Calculated properties

α-cristobalite SiO2(101) with a single-silanol density of 4.9 nm⁻², band of the Mo-O stretch of O bonded to Mo (one mode per cell) at the reacting site before the step O-MoOCl3* + H2S → O-MoOCl2(SH)* + HCl (earlier: MoOCl4 binds at O-H and loses Cl as HCl), 1.6 nm² cell | PBEsol (remark: not checked against measurements; rough, from few k-points) | in-plane IR intensity per cell (x + y) 78 km/mol